Computed values

ruthenium aluminide (Pm-3m, cubic), interstitial nitrogen, most favorable position, N surrounded by 2 Al and 4 Ru atoms; r²SCAN; nearest N–Al separation 1.83 Å; nearest N–Ru separation 2.10 Å; separation of the nitrogen atom from the closest ideal N-neighboring aluminum lattice site 1.49 Å
interstitial N at the Σ3 (112)[1-10] symmetric tilt grain boundary in CsCl-type NiAl, 4.98 solute atoms per nm²; r²SCAN; nearest-neighbour N–Al spacing (minimum) 1.90 Å; nearest-neighbour N–Ni spacing (minimum) 1.90 Å; Bader partial charge on the N solute -2.34 e; GB expansion along the plane normal, referenced to the clean GB 0.17 Å